Calculated properties

## Co2Ge4LaY in Amm2
r2SCAN results
second-order elastic constant C44: 50.5 GPa
second-order elastic constant C55: 62.2 GPa
second-order elastic constant C66: 41.5 GPa

## As2BaCuNi in I-4m2
r2SCAN results
mean Bader basin volume V_Bader of Ba: 26.0 Å^3
mean Bader basin volume V_Bader of Ni: 14.0 Å^3
mean Bader basin volume V_Bader of Cu: 13.5 Å^3
mean Bader basin volume V_Bader of As: 24.3 Å^3

## Ba3Bi2O6 in I4/mmm
r2SCAN results
shear modulus of elasticity: 32.4 GPa
elastic modulus (E): 85.4 GPa
Poisson's ratio ν: 0.32
mass per unit volume: 7.23 g/cc
bulk modulus B: 77.5 GPa
universal elastic anisotropy (A_U): 2.4

## AlCu2 in Cmcm
r2SCAN results
mean Bader charge on copper atoms: -0.77 e
mean Bader charge on aluminum atoms: 1.55 e

## Cs2O12TiW3 in R-3m
r2SCAN results
ΔE_f: -2.6 eV atom⁻¹

## MnSe6Ti2Tl2 in C2/m
r2SCAN+rVV10 results
μ_0M_s: 0.21 T

## VCrPd in P4/nmm
r2SCAN results
σ_abs/V for a small spherical nanoparticle in water at λ = 400–700 nm: 10 μm²/μm³
σ_abs/V for a small spherical nanoparticle in water at λ = 700–1350 nm: 3.5 μm²/μm³

## Ga2Mn3O8 in C2/m
r2SCAN + SOC results
magnetic anisotropy constant K: 1.53 MJ/m³
MAE: 0.45 meV per magnetic atom

## Ca3In3RuSn2 in P-62m
r2SCAN results
electric field gradient V_zz at Sn: -9.85 ×10²¹ V/m²
EFG asymmetry parameter η at the Sn site: 0.01

## BaCoGe2 in Cmcm
r2SCAN results
second-order elastic constant C44: 55.8 GPa
second-order elastic constant C55: 35.0 GPa
second-order elastic constant C66: 36.7 GPa

## AgAsF6 in P-31c
r2SCAN results
shear modulus of elasticity: 5.4 GPa
elastic modulus (E): 14.5 GPa
Poisson's ratio ν: 0.35
mass per unit volume: 4.38 g/cc
bulk modulus B: 16.2 GPa
universal elastic anisotropy (A_U): 8.3

## Co2Mg2Sn in P4/mbm
r2SCAN results
largest spin magnetic moment in an atom-centered sphere: 1.51 Bohr magnetons
energy of the lowest competing magnetic order relative to the lowest altermagnetic order: -58 meV per magnetic atom